Formula & Symmetry & Theory & Bulk elastic modulus [GPa] & observed \\
\hline
PaSi3 & Pm-3m, cubic & PBEsol & 134 & - \\
Al2ZnBa3Si3 & P-62m, hexagonal & r²SCAN+rVV10 & 52 & - \\
RbKBa2Ti2Nb2O12 & Pm & r²SCAN & 110 & - \\
VO(PO4) & C2 & r²SCAN & 46 & - \\
NbTa3N4 & P-6m2, hexagonal & r²SCAN & 354 & - \\
Zn9Ga4Te11 & Pm & r²SCAN & 48 & - \\
CeTiN2 & C2/m & r²SCAN & 197 & - \\
MnLi2F4 & Pmmn, orthorhombic & r²SCAN+U & 45 & - \\
Mo2VCa2RbCs2O12 & C2/c, monoclinic & r²SCAN & 46 & - \\
ZrTaN3 & R-3 & r²SCAN & 248 & - \\
InY3O & Pm-3m, cubic & r²SCAN & 87 & - \\
Zr2C & P42/mnm, tetragonal & PBEsol & 166 & - \\
ThSi2-type YSi2 & I41/amd, tetragonal & PBEsol & 95 & - \\
Sn2PbO6 & Pbcn, orthorhombic & r²SCAN & 176 & - \\
BaNi2P2 & I4/mmm & r²SCAN & 81 & - \\
CuZnO2 & P-4m2 & r²SCAN+U & 131 & - \\
CuNbN2 & R-3m & r²SCAN & 211 & - \\
Nb2TaCoO5 & Amm2, orthorhombic & r²SCAN+U & 209 & - \\
SrZr2N3 & P-3m1 & r²SCAN+rVV10 & 193 & - \\
SiO2 & P21, monoclinic & r²SCAN & 59 & SiO2 (amorphous, fused silica): bulk modulus 38 GPa \\
K2SiS4 & C2, monoclinic & r²SCAN & 16 & - \\
Ni4MgH5 & I4/m, tetragonal & r²SCAN & 157 & - \\
MoAlO3 & P63/mmc, hexagonal & r²SCAN+U & 217 & - \\
Al2BeSiO6 & P-1, triclinic & r²SCAN & 212 & - \\
Al2NiZr3N & Fd-3m, cubic & r²SCAN & 162 & - \\
KGeNbO5 & Pna21, orthorhombic & r²SCAN+rVV10 & 66 & - \\
Re2Sc3GeB2 & I4cm, tetragonal & r²SCAN & 162 & - \\
Re2Mo4Mg5O24 & P-1, triclinic & r²SCAN & 11 & - \\
WMgNa4O6 & C2, monoclinic & r²SCAN & 91 & - \\
Ag4AsPS6 & Cm, monoclinic & r²SCAN & 47 & - \\
IrOs2B6 & Pmmn, orthorhombic & r²SCAN & 313 & - \\
MoPdO4 & Cmmm, orthorhombic & r²SCAN+U & 219 & - \\